Calculated properties

Q: What does r2SCAN give for a recoiling B atom in BN (hexagonal BN structure, bonded to 3 N, 192-atom cell at 0 K, at r2SCAN+rVV10's lattice, kicked along [-0.54 -0.46 1 0.4], 43° from pointing at a bonded neighbour, on a line that passes 0.8 Å from the B atom 5.0 Å ahead, one trajectory after a recoil of 32.6 eV) (remark: not checked against measurements; run without spin, though a magnetic state lies lower)?
A: The stored energy of the relaxed damage is 14.42 eV.

Q: What does HSE06 give for a Si dangling bond (backed by three Si, a centre of the Pb family) with added O near the interface of Si₄O₅N₂ layer on Si(001) (in the silicon, 0.9 Å away from interface 1) (remark: one site in one model; the passivant also bonds to other atoms; its rebonding leaves an atom further out short of a bond)?
A: The total spin magnetic moment (q = +1) is 0.00 μ_B, the shortest bond length of the O atom, to Si, charge state +1 is 1.610 Å and the partial charge of the oxygen atom from intrinsic atomic orbitals, charge state +1 is -0.93 e.

Q: What does HISS give for a Ga vacancy decorated with 3 H atoms near the Al₂SiO₅/GaN(0001) interface (3.5 Å into the GaN from its (0001) gallium-face interface with Al₂SiO₅ (interface 1)) (remark: one site in one model; the defect moves or rebonds away from this site; includes a wider rearrangement of the stack; an unsure charge correction; its depth differs with its charge; not checked against measurements)?
A: The energy required to remove 3 H as free atoms, with the charge staying at +4 is 11.09 eV, the energy required to remove 3 H as free atoms, with the charge staying at +3 is 10.34 eV, the energy required to remove 3 H as free atoms, with the charge staying at +2 is 10.02 eV and the binding energy vs. 3 free H atoms (bound if > 0), Fermi energy at the valence-band maximum of GaN is 14.16 eV.

Q: What does RPBE give for Si diffusion along the Σ13 (431)[-111] symmetric tilt grain boundary in bcc Mo (remark: the same calculation in r2SCAN missed its lab check)?
A: The segregation energy, E_seg, with respect to the most stable bulk site in Mo (negative for attraction) is -0.70 eV.

Q: What does DD-PBE0 on HSE06 geometries give for a defect pair of a Mg substitutional on Hf and an Y substitutional on Hf (Mg_Hf–Y_Hf) in hafnium zirconate (HfZrO₄) in No. 7 (polar orthorhombic phase, Hf and Zr in alternate (001) planes, charge 0, spin 1/2, about C1 symmetry, nucleus: O with 2 Hf at 2.09 to 2.13 Å, 1 O at 2.17 Å and 1 Zr at 2.21 Å, 2.17 Å from the atom with the most spin) (remark: a lower, rearranged state exists)?
A: The ¹⁷O isotropic hyperfine coupling constant is -56.7 MHz, the A_dip(¹⁷O) (A∥ = A_iso + 2A_dip) is -59.4 MHz, the quadrupolar coupling constant χ of oxygen-17 is -5.10 MHz and the Voronoi atomic spin population ρ is 0.362 electrons.

Task: estimate the DD-PBE0 on HSE06 geometries result for a defect pair of an Al substitutional on Ga and a Ca substitutional on Ga (Al_Ga–Ca_Ga) in gallium mononitride (GaN) (charge +1, spin 1, about C1 symmetry, nucleus: Ga with 4 N at 1.91 to 1.98 Å, 4.07 Å from the atom with the most spin) (remark: the isotropic part lacks core polarization).
Answer: ⁶⁹Ga isotropic hyperfine coupling -41.6 MHz and dipolar hyperfine coupling T(⁶⁹Ga) (A∥ = A_iso + 2T) 0.90 MHz

Q: What does r2SCAN+rVV10//rev-vdW-DF2 give for the reaction Ni(iPr-amd)* → Ni* + iPr-amd* on Ni/Si-terminated NiSi(010) (axes b < a < c) (iPr-amd: N,N'-diisopropylacetamidinate) (remark: this method puts whole depositions too far uphill)?
A: The reaction energy relative to isolated adsorbed species, without coadsorbate interactions is -0.13 eV.

Task: estimate the r2SCAN with semicore states result for a Ga atom (bonded to 4 O at 1.82 to 1.87 Å) in non-crystalline Ga-Zn oxide of metal composition Ga:Zn = 2:1 (melt-quench model no. 8, without defects) (remark: such values missed their lab check; a learned potential made the glass).
Answer: ⁷¹Ga C_Q -15.9 MHz

Q: What does r2SCAN+rVV10 give for the reaction Si-Si + CH3OH → Si-OCH3 + H-Si of one molecule with one Si-Si bond in a-Si:H with C_H = 10 at.% (simulation cell: H₁₂Si₁₀₈) (at one 2.45 Å bond picked for a low transition state, with the attacked Si bonded to 1 H and 3 Si, and the leaving Si to 4 Si at angles of 109°, 119° and 122° to the bond, in the product) (remark: a learned potential made the glass)?
A: The net atomic charge on the attacked Si (Bader) is 1.47 e, the Bader charge q(Si) of the leaving atom is 0.63 e, the Bader charge on the O atom of the molecule is -1.40 e and the Bader charge on the transferred H atom is -0.64 e.

Q: What does rev-vdW-DF2 give for an adlayer of Cp on Si/Ti-terminated C54-TiSi2(131) (axes a < b < c) (1.84 nm² cell) (remark: not checked against measurements)?
A: The E_form per adsorbate (mean, 0.5 nm⁻², reference states CH₄(g), H₂(g)) is 3.81 eV, the E_form per adsorbate (mean, 1.1 nm⁻², reference states CH₄(g), H₂(g)) is 3.81 eV, the E_form per adsorbate (mean, 1.6 nm⁻², reference states CH₄(g), H₂(g)) is 3.87 eV, the E_form per adsorbate (mean, 2.2 nm⁻², reference states CH₄(g), H₂(g)) is 4.04 eV, the E_form per adsorbate (mean, 2.7 nm⁻², reference states CH₄(g), H₂(g)) is 4.34 eV and the E_form per adsorbate (mean, 3.3 nm⁻², reference states CH₄(g), H₂(g)) is 4.58 eV.

Task: estimate the r2SCAN molecular dynamics result for one impact of a neutral 50 eV Ar atom on bare W(110) (incident along the normal, on a line that passes 1.57 Å from W at the top and 1.69 Å from W at the top, slab at 0 K, depths below the host's highest atom, negative above it) (remark: one trajectory, not a mean).
Answer: kinetic energy of the substrate at t = 0.8 fs 0.00 eV, kinetic energy of the substrate at t = 5 fs 0.00 eV, kinetic energy of the substrate at t = 9.2 fs 0.00 eV, kinetic energy of the substrate at t = 13.4 fs 0.00 eV, kinetic energy of the substrate at t = 17.7 fs 0.02 eV and kinetic energy of the substrate at t = 22.4 fs 0.41 eV

Task: estimate the LAK on r2SCAN geometries result for an In atom (bonded to 5 O at 2.11 to 2.22 Å) in non-crystalline In-Ga oxide of metal composition In:Ga = 3:1 (melt-quench model no. 6, without defects) (remark: such values missed their lab check, which had only other elements; a learned potential made the glass).
Answer: C_Q(¹¹⁵In) 200 MHz